Computed values

According to PBEsol, Rb2TeS2 in Cmc2_1, No. 36 (+1% equibiaxial strain in (001)) has a total energy per atom referenced to zero strain of 0.826 meV/atom and a mean in-plane normal stress in the tension-positive convention of 0.422 GPa.
At the SevenNet-0 (machine-learned potential) level, MnLiCsTe2 in I-4m2, No. 119 (-1.6% equibiaxial strain in (001)) (remark: not the ground state) shows a total energy per atom referenced to zero strain of 1.585 meV/atom and a mean in-plane normal stress in the tension-positive convention of -0.447 GPa.
According to r2SCAN, ilmenite-type magnesium titanium trioxide (ε = -3.6% along [1-100], all other strain components zero) has a total energy per atom referenced to zero strain of 15.05 meV/atom and a σ_uniaxial (tensile > 0) of -13.42 GPa.
According to r2SCAN+SOC, AuLaSe2 in Pnnm, No. 58 (-1.5% equibiaxial strain in (010)) has a total energy per atom referenced to zero strain of 1.308 meV/atom and a mean in-plane normal stress in the tension-positive convention of -0.490 GPa.
At the r2SCAN level, Ge2N2O in Cmc2_1, No. 36 (uniaxial [010] strain of +3%) shows a total energy per atom referenced to zero strain of 5.853 meV/atom and a σ_uniaxial (tensile > 0) of 4.607 GPa.
At the SevenNet-l3i5+D3(BJ) (machine-learned potential) level, MgAg2SnSe4 in I-42m (+0.5% biaxial strain in the (100) plane) shows a total energy per atom referenced to zero strain of 0.111 meV/atom and a mean in-plane normal stress in the tension-positive convention of 0.135 GPa.
According to r2SCAN, Ga2Se2Te in I4_1md, No. 109 (+4.5% equibiaxial strain in (100)) has a total energy per atom referenced to zero strain of 20.48 meV/atom and a mean in-plane normal stress in the tension-positive convention of 2.354 GPa.
At the PET-MAD-S 1.6+D3(BJ) (machine-learned potential) level, CdMgSTe in Pmm2, No. 25 (-3% equibiaxial strain in (001)) shows a total energy per atom referenced to zero strain of 7.613 meV/atom and a mean in-plane normal stress in the tension-positive convention of -1.485 GPa.
At the PET-OMat-S+D3(BJ) (machine-learned potential) level, ordered Sn0.5Ge0.5O2 in Cmmm, No. 65 (-1.5% equibiaxial strain in (001)) shows a total energy per atom referenced to zero strain of 5.099 meV/atom and a mean in-plane normal stress in the tension-positive convention of -5.054 GPa.
According to CHGNet 0.3.0 (machine-learned potential), ZrNi2P2 in I4/mmm (-1% biaxial strain in the (100) plane) has a total energy per atom referenced to zero strain of 1.402 meV/atom and a mean in-plane normal stress in the tension-positive convention of -1.819 GPa.
At the PBEsol level, Zn2Hg2BeSe5 in I-4m2, No. 119 (ε = +2.4% along [100], all other strain components zero) shows a total energy per atom referenced to zero strain of 3.944 meV/atom and a σ_uniaxial (tensile > 0) of 2.206 GPa.
According to PBEsol, platinous sulfide in P4_2/m, No. 84 (+0.75% equibiaxial strain in (001)) has a total energy per atom referenced to zero strain of 1.453 meV/atom and a mean in-plane normal stress in the tension-positive convention of 1.831 GPa.
According to PET-OMat-S (machine-learned potential), nickel monosilicide in Pmmn, No. 59 (shear strain of +1.12% between the [001] and [010] directions) has a total energy per atom referenced to zero strain of 0.496 meV/atom and a τ of 1.264 GPa.
According to PET-OMat-S (machine-learned potential), Rh9Ta2Zr in P-3m1, No. 164 (ε = +2% along [11-20], all other strain components zero) has a total energy per atom referenced to zero strain of 7.824 meV/atom and a σ_uniaxial (tensile > 0) of 8.094 GPa.
At the vdW-DF2 level, ordered In0.25Al0.75Sb in Pmm2, No. 25 (uniaxial [100] strain of +0.8%) shows a total energy per atom referenced to zero strain of 0.379 meV/atom and a σ_uniaxial (tensile > 0) of 0.460 GPa.
According to SCAN, HfPtSi in F-43m (+2% uniaxial strain along [001], other dimensions held) has a total energy per atom referenced to zero strain of 5.918 meV/atom and a σ_uniaxial (tensile > 0) of 5.186 GPa.